With r2SCAN+rVV10, we obtain for the reaction MoCl5 → MoCl4* + Cl* on Ge(100)-(2×1), with one H on each dimer atom (1.28 nm² cell) a Mo-Ge distance at the transition state (a bond that the reaction forms) of 2.99 Å, a Cl-Ge distance at the transition state (a bond that the reaction forms) of 2.46 Å, a Mo-Cl distance at the transition state (a bond that the reaction breaks) of 2.59 Å and a lower bound on the transition state's imaginary frequency of 106 cm-1.